First-principles data

Al2Fe (space group Fddd, orthorhombic) by PBE0 → calculated VBM–CBM gap 1.39 eV
8H-SiC (space group P63mc), -2.4% biaxial strain in the (11-20) plane by HSE06 → calculated VBM–CBM gap 2.36 eV [observed: unstrained SiC (8H, P63mc): band gap 2.86 eV (indirect, exciton gap)]
Hf2Mo3Nb (space group R-3m, rhombohedral), ε_biax = +2% in the (0001) plane by GW (G₀W₀@PBEsol) → calculated VBM–CBM gap 0.00 eV
InSbSe2Te (space group P3m1, trigonal) by HSE12 → calculated VBM–CBM gap 0.62 eV
Rb2LaInO4 (space group P2/m) by HSE06 → calculated VBM–CBM gap 3.36 eV
B20 CrGe (space group P213), at 3 GPa by HSE06 → calculated VBM–CBM gap 0.00 eV
CoLaPtSi2 (space group P4/nmm, tetragonal), non-spin-polarized by r2SCAN → calculated VBM–CBM gap 0.00 eV
CdGa4As4Se (space group Cm), on the lattice of CdGa4P4Se by B3LYP → calculated VBM–CBM gap 2.05 eV
N9Sb (space group R-3, rhombohedral), P = 1 GPa by HSE12s → calculated VBM–CBM gap 3.71 eV
AgScSe2 (space group P3m1, trigonal), same cell size and shape as AgAlSe2 by PBEsol → calculated VBM–CBM gap 0.45 eV
VFe2Al (space group Fm-3m), +1% biaxial strain in the (001) plane by AM05 → calculated VBM–CBM gap 0.00 eV
B3InN4 (space group Cm, monoclinic) by PBEsol → calculated VBM–CBM gap 0.18 eV
Ga3In3P2Sb4 (space group Cm, monoclinic), ε_biax = -3% in the (001) plane by HSE06 → calculated VBM–CBM gap 0.18 eV
BeHg3S4 (space group P-43m, cubic) by HSEsol → calculated VBM–CBM gap 1.36 eV
S8Sn3Ti (space group P3m1, trigonal), -1% axial strain in the [1-100] direction by PBE0-1/3 → calculated VBM–CBM gap 2.65 eV
BaO6PbSn2 (space group Pmm2, orthorhombic), ε_biax = -3% in the (010) plane by TPSS → calculated VBM–CBM gap 1.79 eV